Computed values

r2SCAN predicts that an Ag-on-Co substitution (AgCo) (next to 8 Fe and 4 Pt) in Fe6Co3Pt4Ni3 [Cmmm, #65] (1-in-6 replacement) has a DOS near E_F (about ±0.4 eV) of 0.562 states/eV per atom, a near-E_F spin polarization of -57.11 %, a net μ_spin per cell of 53.97 μB and a largest on-site spin moment of 3.250 μB.